Compound	Symmetry	System	Functional	Remark	Result
monoclinic thallium silver plutonium chloride TlAgPuCl5	C2/c, no. 15	-	r2SCAN+rVV10	-	electron band mass 22.00 m_0
tetragonal Ba3In2O5Cl2	I4/mmm, no. 139	-	DFT (r2SCAN)	-	band-gap shift per unit pressure 61.1 meV/GPa; theoretical hydrostatic deformation potential of the gap (dE_g/dlnV) -4.16 eV; theoretical direct-gap volume deformation potential aV -5.91 eV; bulk modulus under hydrostatic loading 68.2 GPa
orthorhombic strontium silver antimonide Sr3Ag4Sb4	Immm, no. 71	-	r2SCAN+rVV10	-	ΔHf -0.71 eV/atom
triclinic FeSi4P4	P1, no. 1	57Fe Mössbauer resonance	DFT (r2SCAN)	-	isomeric shift of Fe referred to alpha iron 0.13 mm/s; quadrupole splitting ΔEQ of Fe 0.42 mm/s; electric field gradient (EFG) Vzz at iron nuclei 2.49 ×10²¹ V/m²; EFG asymmetry (Fe) 0.28
tetragonal barium calcium bismuth arsenide BaCa2BiAs	P4mm, no. 99	-	r2SCAN+rVV10	-	electron band mass 0.26 m_0
orthorhombic barium zinc antimonide BaZn2Sb2	Pnma, no. 62	-	hybrid DFT (HSE06)	-	theoretical Eg (direct) 0.22 eV; bandgap calculated with spin–orbit coupling (SOC) 0.00 eV
tetragonal silver indium aluminum telluride AgIn4AlTe8	P-42m, no. 111	-	r2SCAN+rVV10	-	incompressibility 30 GPa
orthorhombic potassium nickel protactinium sulfide KNiPaS3	Cmcm, no. 63	-	DFT (r2SCAN)	-	r²SCAN energy gap without spin-orbit interaction 0.66 eV
cubic Gd-Cu-In compound GdCu4In	F-43m, no. 216	-	DFT (r2SCAN)	-	DOS(EF) 0.025 per eV per atom
tetragonal calcium gold germanide CaAu2Ge2	I4/mmm, no. 139	-	DFT (r2SCAN)	-	DOS(EF) 0.47 per eV per atom
Pd2GeAs	Pmc21	-	DFT (r2SCAN)	-	Pd 4d PDOS per atom integrated over occupied states 9.2; centroid of the occupied Pd 4d PDOS (EF = 0) -3.90 eV; Ge 4s PDOS per atom integrated over occupied states 1.6; centroid of the occupied Ge 4s PDOS (EF = 0) -8.84 eV; Ge 4p PDOS per atom integrated over occupied states 2.6; centroid of the occupied Ge 4p PDOS (EF = 0) -3.98 eV
tetragonal GeVO4	I-4, no. 82	-	r2SCAN+U	-	electron band mass 10.00 m_0
monoclinic Mg-Au-Sn compound Mg8Au2Sn	Cm, no. 8	-	DFT (r2SCAN)	-	DOS(EF) 0.30 per eV per atom
SrAu4Al4	I4/m	-	DFT (r2SCAN)	-	electric field gradient (EFG) Vzz at strontium nuclei 6.57 ×10²¹ V/m²; EFG asymmetry (Sr) 0.00; Sr quadrupolar coupling constant CQ (absolute value) 48.4 MHz; highest ν_NQR(Sr) 8.07 MHz; electric field gradient (EFG) Vzz at aluminum nuclei -1.35 ×10²¹ V/m²; EFG asymmetry (Al) 0.92
orthorhombic magnesium iridium germanide MgIrGe	Pnma, no. 62	-	DFT (r2SCAN)	-	ωp 4.20 eV; root-mean-square Fermi velocity 5.55 ×10⁵ m/s; product of resistivity and mean free path 16.4 ×10⁻¹⁶ Ω m²; minimum plasma frequency 3.23 eV; ħω_p (max) 5.43 eV; ρ × λ (best axis) 10.3 ×10⁻¹⁶ Ω m²
La2Au6Si3	P-62m	-	DFT (r2SCAN)	metallic, and in good metals electrons carry most of the heat	κe at 300 K (Wiedemann–Franz, PBEsol+SOC) 12 W/m·K; ratio of bulk modulus to shear modulus 3.53; longitudinal acoustic velocity 3.57 km s⁻¹; speed of sound (transverse waves) 1.62 km s⁻¹; average sound velocity 1.83 km s⁻¹; Debye temperature 198 K; amorphous limit of the lattice thermal conductivity 0.51 W/m·K